With r²SCAN+rVV10, we obtain for the reaction Si-O + CH3OH → Si-OCH3 + H-O of one molecule with one Si-O bond in amorphous Zn2SiO4 (at one 1.58 Å bond picked for a low transition state, with the attacked Si bonded to 4 O, and the leaving O to 1 Si and 1 Zn at an angle of 136° to the bond) (remark: a learned potential made the glass; other bonds change too; the attacked bond doesn't fully break; counted from a lower form of the glass) a ZPE(products) − ZPE(free reactant molecule) − ZPE(empty glass) of 0.08 eV.
Calculations on the reaction O-H* + BCl3 → O-BCl2* + HCl (first ligand exchange) on chlorinated α-Al2O3(0001) bearing 5.1 nm⁻² terminal Cl and 5.1 nm⁻² bridging OH (1.37 nm² cell) with r²SCAN+rVV10 (remark: other bonds change too) yield a zero-point energy correction to the reaction energy (separated reactants to separated products) of -0.13 eV.
With r²SCAN+rVV10, we obtain for the etch step (*Si)2(*SiI)SiI + F(g) → (*Si)2SiIF + *SiI• (F• breaking the Si-Si dimer bond) on I-terminated Si(100)-(2×1), one I per dimer atom (1.18 nm² cell) (remark: includes the strain of a crowded layer) a zero-point contribution to the reaction energy, referenced to the separated reactants and taken to the product of 0.05 eV.
With r²SCAN+rVV10, we obtain for the reaction PH2C(CH3)3(g) → PH2* + C(CH3)3* (dissociative adsorption; PH2 goes to the Ge rest atom and C(CH3)3 to the Ge adatom) at an adatom and the nearest rest atom (bare Ge and bare Ge) on clean adatom-covered Ge(111)-(2×2) surface (1.66 nm² cell) (remark: other bonds change too) a ΔE_ZPE of the product state, referenced to the separated reactants of 0.00 eV.
Calculations on the etch step (*N)2(*NH)Si(NH2) + HCl(g) → (*N)2(*NH)SiCl + NH3(g) (HCl replacing NH2) on a-Si3N4 with 4.3 NH2/nm² and 4.3 NH/nm² (at the Si that starts bonded to N at 1.71, N at 1.71, N at 1.81 and N at 1.85 Å, whose 1.71 Å bond breaks, 1.16 nm² cell) with r²SCAN+rVV10 (remark: its edge-sharing tetrahedra may be unusually reactive; one patch of a glass that a learned potential made; one site of one small amorphous model; the surface is metastable, as it has a lower form) yield a zero-point energy correction to the reaction energy from separated reactants to separated products of 0.06 eV.
With r²SCAN+rVV10, we obtain for the reaction Mg-O + HF → Mg-F + H-O of one molecule with one Mg-O bond in CaMgSi2O6 (amorphous) (at one 2 Å bond picked for a low transition state, with the attacked Mg bonded to 5 O, and the leaving O to 1 Si, 2 Mg and 1 Ca at angles of 93°, 113° and 118° to the bond) (remark: a learned potential made the glass; other bonds change too; the molecule splits at another bond first; the attacked bond doesn't fully break) a ZPE(products) − ZPE(free reactant molecule) − ZPE(empty glass) of 0.11 eV.
With r²SCAN+rVV10, we obtain for the reaction O-H* + ZrCp(NMe2)3 → O-Zr(NMe2)3* + CpH (first ligand exchange) on α-cristobalite SiO2(101) with a single-silanol density of 4.9 nm⁻² (1.63 nm² cell) (remark: other bonds change too) a zero-point energy correction to the reaction energy (separated reactants to separated products) of -0.06 eV.
With r²SCAN+rVV10, we obtain for the etch step PF3(g) → F (on 2 Ga) + PF2 (on 1 Ga and 1 O), with the surface's Ga-O parted (PF3 breaking its P-F bond) on clean β-Ga2O3(010) surface (1.37 nm² cell) (remark: the surface is metastable, as it has a lower form) a vibrational zero-point correction to the product energy with respect to the infinitely separated reactants of 0.07 eV.
With r²SCAN+rVV10, we obtain for the reaction Zn-O + H2 → Zn-H + H-O of one molecule with one Zn-O bond in ZnSnO3 (amorphous) (at one 2.06 Å bond picked as typical, with the attacked Zn bonded to 5 O, and the leaving O to 2 Sn and 2 Zn at angles of 104°, 109° and 110° to the bond) (remark: a learned potential made the glass; reducing the cations instead may be far more favourable; the attacked bond doesn't fully break) a ZPE(products) − ZPE(free reactant molecule) − ZPE(empty glass) of 0.23 eV.
Calculations on the reaction InMe3 → InMe2* + Me* (dissociative adsorption) on RuO2(110) clean surface (1.18 nm² cell) with r²SCAN+rVV10 (remark: r2SCAN+rVV10's magnetism here may be an artefact) yield a ΔE_ZPE of the product state, referenced to the separated reactants of 0.03 eV.
With r²SCAN+rVV10, we obtain for the etch step (*As)(*Cl)GaCl2 → the surface without it + GaCl3(g) (GaCl3 leaving; once the site has reacted with 3 Cl2) on bare In0.5Ga0.5As(110) (1.46 nm² cell) (remark: the alloy is an ordered stand-in) a zero-point vibrational energy correction to the reaction energy, final state the separated products of -0.03 eV.
Calculations on the reaction Si-N + HCl → Si-Cl + H-N of one molecule with one Si-N bond in Si4O5N2 (amorphous) (at one 1.73 Å bond picked as typical, with the attacked Si bonded to 2 O and 2 N, and the leaving N to 3 Si at angles of 123° and 125° to the bond) with r²SCAN+rVV10 (remark: a learned potential made the glass; the attacked bond doesn't fully break) yield a ZPE(products) − ZPE(free reactant molecule) − ZPE(empty glass) of 0.17 eV.
With r²SCAN+rVV10, we obtain for the etch step *SnBr + HBr(g) → *SnBr-Br + H (on 1 O) (HBr splitting its H-Br bond; once the site has reacted with 1 HBr) on bare rutile SnO2(110) (1.29 nm² cell) (remark: other bonds change too; sensitive to the slab's thickness; the product isn't quite the equation's) a vibrational zero-point correction to the product energy with respect to the infinitely separated reactants of 0.16 eV.
With r²SCAN+rVV10, we obtain for the etch step (*Cl)3(*O)(*OH)ZrCl → the surface without it + ZrCl4(g) (ZrCl4 leaving; once the site has reacted with 4 HCl) on bare monoclinic ZrO2(001) (1.07 nm² cell) (remark: the surface is metastable, as it has a lower form) a zero-point vibrational energy correction to the reaction energy, products at infinite separation of -0.02 eV.
With r²SCAN+rVV10, we obtain for the etch step *AsH + HCl(g) → Cl (on 1 Ga) + *AsH-H (HCl splitting its H-Cl bond) on GaAs(110) with one OH on each top Ga and one H on each top As (1.35 nm² cell) (remark: the surface is metastable, as it has a lower form) a zero-point contribution to the reaction energy, referenced to the separated reactants and taken to the product of 0.08 eV.
Calculations on the reaction Ga-O + NH3 → Ga-NH2 + H-O of one molecule with one Ga-O bond in InGaZnO4 (amorphous) (at one 1.84 Å bond picked as typical, with the attacked Ga bonded to 4 O, and the leaving O to 2 Ga and 1 Zn at angles of 118° and 122° to the bond) with r²SCAN+rVV10 (remark: a learned potential made the glass; other bonds change too; the attacked bond doesn't fully break) yield a ZPE(products) − ZPE(free reactant molecule) − ZPE(empty glass) of 0.11 eV.